First-principles data

compound, case, functional, remark, mean tilt angle θ of the tails relative to the surface normal [°]
adsorbate-free wurtzite-structure ZnO(10-10), "ordered monolayer of the carboxylic acid C9H18O2 (R-COOH → RCOO* + H*, R = octyl, H* on a surface anion), packing density 3.98 molecules/nm², 2 per supercell", rev-vdW-DF2, this kind of calculation missed its lab check; such tilts were far too large, 45
unmodified tantalum (110), "ordered monolayer of the alkyne C8H6 (R-C≡CH → RCC* + ½ H2, R = phenyl), packing density 3.72 molecules/nm², 2 per supercell", rev-vdW-DF2, this kind of calculation missed its lab check; such tilts were far too large, 25.5
bare (10-10)-oriented AlN surface, "ordered monolayer of the phosphonic acid C10H6F17O3P (R-PO(OH)2 → RPO3H* + H*, R = 1H,1H,2H,2H-perfluorodecyl, H* on a surface anion), packing density 2.59 molecules/nm², 2 per supercell", rev-vdW-DF2, "this kind of calculation missed its lab check; such tilts were far too large; protons moved, so the layer isn't quite the equation's product", 50.5
bare hexagonal La2O3(0001), "ordered monolayer of the phosphonic acid C6H7O3P (R-PO(OH)2 → RPO3H* + H*, R = phenyl, H* on a surface anion), 3.74 molecules per nm², 2 per cell", rev-vdW-DF2, "this kind of calculation missed its lab check; such tilts were far too large; protons moved, so the layer isn't quite the equation's product; includes a rearrangement of the surface", 24
"hydroxylated monoclinic HfO2(001), with 7.6 bridging OH per nm²", "ordered monolayer of the aminosilane C22H49NSi (O-H* + R-SiMe2(NMe2) → O-SiMe2R* + HNMe2, R = octadecyl), 2.53 molecules per nm², 2 per cell", rev-vdW-DF2, this kind of calculation missed its lab check; such tilts were far too large, 60.5
bare (10-10)-oriented GaN surface, "ordered monolayer of the alcohol C8H18O (R-OH → RO* + H*, R = octyl, H* on a surface anion), packing density 2.43 molecules/nm², 2 per supercell", rev-vdW-DF2, this kind of calculation missed its lab check; such tilts were far too large, 65
unmodified platinum (111), "ordered monolayer of the carboxylic acid C12H24O2 (R-COOH → RCOO* + ½ H2, R = undecyl), packing density 4.28 molecules/nm², 2 per supercell", rev-vdW-DF2, this kind of calculation missed its lab check; such tilts were far too large, 42.5